DFT results

Measurements on Co3C (Pnma) find a formation enthalpy of 4 kcal/mol (298 K). DFT-r2SCAN gives Co3C in Pnma a ΔE_f of 0.23 eV atom⁻¹. DFT-r2SCAN gives CaGe(PO₄)₂ in #15 a ΔE_f of -2.52 eV atom⁻¹. DFT-r2SCAN gives Y8Sc7Ga in P-6m2 a ΔE_f of 0.03 eV atom⁻¹. DFT-r2SCAN gives Y₂Se in #166 a ΔE_f of -1.29 eV atom⁻¹. r2SCAN+U gives CrSbO4 in I41md a ΔE_f of -2.00 eV atom⁻¹. r2SCAN+rVV10 predicts that La2CuBi4 in P-4m2 has a ΔE_f of -0.75 eV atom⁻¹. DFT-r2SCAN predicts that Mg₃WO₆ in #14 has a ΔE_f of -2.74 eV atom⁻¹. DFT-r2SCAN gives spinel MgAl₂S₄ a ΔE_f of -1.38 eV atom⁻¹.